KAlTiO4 (No. 159) by DFT-r2SCAN -> magnetization M 0.00 μB per atom
CaNiN (No. 131) by DFT-r2SCAN -> formation enthalpy -0.76 eV per atom
SrCrO4 (No. 88) by DFT-PBE -> formation enthalpy -2.40 eV per atom; vs expt.: SrCrO4 (monoclinic, P21/c): formation enthalpy = -1435 kJ/mol, or -2.479 eV/atom
Ac3Au3Sb4 (No. 220) by DFT-r2SCAN -> calculated density 10.23 g/cm^3, energy relative to the most stable decomposition products -90 meV atom⁻¹, E_coh per atom 4.18 eV per atom
Rb2MnCl5 (No. 123), transition: Néel by r2SCAN linear response -> paramagnetic Curie temperature θp from linear-response theory -237 K, magnon band width W_mag (linear-response method) 34 meV, magnon velocity from linear response 25.3 km/s
CsMn2GaO6 (No. 63) by r2SCAN+U (remark: the magnetic order is undecided) -> max. atomic moment 2.69 Bohr magnetons, magnetisation μ0M 0.45 T, E(lowest non-FM order) − E(FM) 0.0 meV per magnetic atom
FeGaIrO6 (No. 65) by r2SCAN+U -> formation enthalpy -1.40 eV per atom
YCu2As2 (No. 164) by DFT-r2SCAN -> formation enthalpy -0.72 eV per atom
Cs3RbSe2 (No. 26) by r2SCAN+rVV10 -> calculated density 4.28 g/cm^3, energy relative to the most stable decomposition products 2 meV atom⁻¹, E_coh per atom 2.74 eV per atom
IF3 (No. 62) by r2SCAN+rVV10 -> magnetization M 0.00 μB per atom
Cs2LiInCl6 (No. 164) by r2SCAN+rVV10 -> formation enthalpy -2.04 eV per atom
Ba2EuMoO6 (No. 225) by DFT-r2SCAN -> average volume per atom 15.4 Å³/atom